Calculated properties

According to DFT (PBEsol), C49 TiSi<sub>2</sub> (space group Cmcm) has an E<sub>form</sub> of -0.67 eV atom⁻¹. In experiments on TiSi2 (orthorhombic, Fddd), the formation enthalpy is -42.9 kcal/mol.
At the DFT (PBEsol) level, AlGa3P4 (space group P-42m) (under +2.4% of biaxial strain in the (001) plane) shows a unit-cell edge length a of 5.576 Å and a c lattice constant of 5.325 Å.